Calculated properties

| crystal | theory | metal–substrate distance [angstrom] |
|---|---|---|
| interface between Cu(111) and BaWO4(101) | r2SCAN+rVV10 | 2.46 |